HSE06-D3(BJ)//r2SCAN+rVV10 gives the reaction O-H* + HfCpCl3 → O-HfCl3* + CpH (HfCpCl3 = trichloro(cyclopentadienyl)hafnium) at a full inhibitor layer of bis(dimethylamino)dimethylsilane (bound by SiMe2(NMe2)2 + H* → SiC4H12N* + C2H7N; 1.7 per nm²), less one molecule per cell, on a-HfO2 slab with 6.7 surface OH per nm² (1.19 nm² of surface per supercell) (remark: not checked against measurements; includes a rearrangement of the surface; one patch of a glass that a learned potential made; other bonds change too) a ΔE, separated reactants → adsorbed products of -1.85 eV.
B2GP-PLYP-D3(BJ)//ωB97X-D3(BJ) predicts that gaseous Si(OEt)4 (name: tetraethoxysilane (TEOS)) (remark: not checked against measurements) has an ionisation energy (vertical) of 9.95 eV and an IP_ad of 9.36 eV.
r2SCAN+rVV10 gives the reaction CF3COOH → C2HO2F3(CH3)* (in which the surface's Si-C bond parts, with what it took from the surface in brackets) on methylated a-SiO2 slab modeling SiOCH, bearing 2.8 Si-CH3 groups and 1.4 OH groups per nm² (1.45 nm² of surface per supercell) (remark: one patch of a glass that a learned potential made; the slab may have a lower form) a length of the O-Si bond created by the reaction, measured in the product of 1.61 Å and a length of the new C-C bond in the product of 1.51 Å.
PBEsol on HSE06 geometries gives the complex formed by carbon on the nitrogen site and a nitrogen monovacancy (C(N)–V(N)) in beta-Si3N4 (charge -1, spin 1/2, on the N site with 3 Si at a mean 1.73 Å and the N site with 3 Si at a mean 1.74 Å, about Cs symmetry, nucleus: N with 3 Si at 1.72 to 1.78 Å, 4.55 Å from the atom with the most spin) an isotropic hyperfine parameter A_iso of ¹⁴N of 16.6 MHz, a dipolar hyperfine coupling T of ¹⁴N (A∥ = A_iso + 2T) of 2.48 MHz, a ¹⁴N nuclear quadrupole coupling constant of -2.13 MHz and an atomic spin population (Voronoi partitioning) of 0.053 electrons.